Simulation summary

- orthorhombic OsReWB (space group Cmc2₁, orthorhombic): r2SCAN meta-GGA magnetic moment 0.00 μB per atom
- hexagonal NiCo₄Th (space group P-6m2, hexagonal): r2SCAN meta-GGA magnetic moment 0.96 μB per atom
- orthorhombic GaY₂LaO₆ (space group Cmc2₁, orthorhombic): r2SCAN meta-GGA magnetic moment 0.00 μB per atom
- tetragonal Mg₄KGe₂Sb (space group P4/mmm, tetragonal): r2SCAN meta-GGA magnetic moment 0.00 μB per atom